β-Si3N4(0001) with 6.0 NH2 and 6.0 NH per nm², band of the antisymmetric Mo-Cl stretch of Cl bonded to Mo (one mode per cell) at the reacting site after the step N-MoCl4* + NH3 → N-MoCl3(NH2)* + HCl (earlier: MoCl5 binds at N-H and loses Cl as HCl; one surface proton had also moved), 1.5 nm² cell by rev-vdW-DF2 (remark: not checked against measurements; the product may have lower forms; less sure, as it couples to atoms that were held) -> integrated IR absorption intensity per cell, polarised along the surface normal 0.6 km/mol
alpha-quartz SiO2(10-10) carrying 7.6 vicinal silanols per square nanometre, band of the Si-O stretch of OH bonded to Si (mixed with the motion of the slab's own bonds; the 3rd highest in wavenumber of 3 such; one mode per cell) at the reacting site after the step O-H* + HfCl4 → O-HfCl3* + HCl, 1.3 nm² cell by DFT (PBEsol) (remark: not checked against measurements; the product may have lower forms) -> integrated IR absorption intensity per cell, polarised along the surface normal 3.6 km/mol